Computed values

Task: estimate the r²SCAN result for MgZr$_2$CN$_2$ [R3m, no. 160].
Answer: E$_{form}$ -1.30 eV/atom

Task: estimate the r2SCAN+rVV10 result for Co$_2$Sb$_2$Se$_5$ [Pmn2$_1$, no. 31].
Answer: largest local moment 1.14 μB and unsigned degree of spin polarisation at E$_F$ 57 %

Q: What does r²SCAN give for Gd$_2$MoO$_5$ [P4/m, no. 83]?
A: The E$_{form}$ is -3.17 eV/atom.

Q: What does HSE06 give for MgCd$_2$FeSn$_2$O$_8$ [P222$_1$, no. 17]?
A: The largest local moment is 3.48 μB, the saturation magnetization is 0.00 T and the min(E$_{non}$-FM) − E$_{FM}$ is -2 meV per magnetic atom.